DFT results

| crystal | system | method | remark | result |
|---|---|---|---|---|
| OH-covered a-SiO₂ with 4.1 OH nm⁻² | reaction O-H* + SiH2(NHtBu)2 → O-SiH2(NHtBu)* + tBuNH2 (first ligand exchange), 1.45 nm² cell | ωB97M-V//r2SCAN+rVV10 | not checked against measurements; one patch of a glass that a learned potential made | adsorption energy before reaction (negative if bound) -1.26 eV; reaction energy (from the separated reactants to the separated products) -0.90 eV; reaction energy (from the separated reactants to the separated products, at the best site found) -1.33 eV; reaction energy (from the separated reactants to the adsorbed products, before desorption) -1.50 eV; desorption energy of the gaseous product 0.61 eV |
| H-terminated Si(001)-(2×1) under +1.5% in-plane strain | reaction Ge2H6(g) + H* → GeH3* + GeH4(g) (exchange with a surface group; the molecule's Ge atom gives one of its own H atoms to the leaving group, and takes the surface's) at a surface Si atom, 2.44 nm² cell | ωB97M-V//r2SCAN+rVV10 with a CCSD(T) cluster correction | not checked against measurements | adsorption energy before reaction (negative if bound) -0.51 eV; reaction energy (from the separated reactants to the separated products) -0.18 eV; reaction energy (from the separated reactants to the adsorbed products, before desorption) -0.47 eV; desorption energy of the gaseous product 0.29 eV |
| otherwise H-covered Si(001)-(2×1) with SB steps (rebonded) | reaction AsH3(g) → AsH2* + H* (dissociative adsorption; AsH2 goes to the Si atom and H to the Ge atom) at two neighbouring rebonded atoms at a step's foot (bare Si and bare Ge), 4.73 nm² cell | RPBE//r2SCAN+rVV10 | not checked against measurements | adsorption energy before reaction (negative if bound) -0.55 eV; reaction energy (from the separated reactants to the product) -1.91 eV |